Formula, Case, Theory, Remark, Result
the product complex of the gas-phase reaction WF6 + Si(OH)(NH2)3 → W(OSi(NH2)3)F5 + HF, singlet; second reactant: a molecular model of a silanol on nitride; surface modeled: silicon nitride, PBE0-D3(BJ)//ωB97X-D3(BJ), not checked against measurements, 298 K enthalpy referenced to the isolated reactants -76.7 kJ/mol
H-covered GaN(0001) surface with (2×2) periodicity and N adatoms, "reaction CH3(g) + H* → CH4(g) (abstraction by a radical) at a surface N adatom, A = 1.05 nm² per surface cell", HSE06-D3(BJ)//r2SCAN+rVV10, not checked against measurements, "energy change on going from the separated reactants to the separated products 0.21 eV; energy of the adsorbed products relative to the separated reactants, before desorption 0.10 eV; ΔE_des of the gaseous product 0.11 eV"
alpha-Al2O3, palladium atom occupying an aluminum lattice site (Pd_{Al}), HSE06 hybrid DFT, -, highest stable defect charge state 1 e; minimum stable charge state -3 e
"Pca21-phase Hf0.5Zr0.5O2 with scandium on 6.25% of its cation sites, 1.56% of its O sites vacant to compensate and a further 1.56% vacant without compensation", "zero stress, single Hf15Zr15Sc2O62 SQS, homogeneous polarization switching via the tetragonal phase", DFT (PBEsol), not checked against measurements, "ΔE_sw (switching barrier) 39.8 meV per formula unit; energy of the switched state relative to the initial state, with the dopant sites unchanged 4.6 meV per formula unit; half the switched polarization along c 50.2 μC/cm²"